Computed values

| formula | system | theory | remark | difference between the highest and lowest initial-state C 1s shifts of like atoms [eV] |
|---|---|---|---|---|
| bare Mo(110) | C atom (bonded to 3 H and C; one of 3 alike) of intact adsorbed (2,4-dimethylpentadienyl)(ethylcyclopentadienyl)ruthenium, coverage 0.89 per nm² | r2SCAN on r2SCAN+rVV10 geometries | partly dissociated, with a bond stretched by over 18% | 0.19 |